r2SCAN+rVV10 run on Ag1 Ga1 S5 Zn3(021) (space group P1, triclinic), atoms: as cut finished: semilocal ionisation potential IP = E_vac − EV = 5.54 eV, χ (semilocal DFT) = 3.36 eV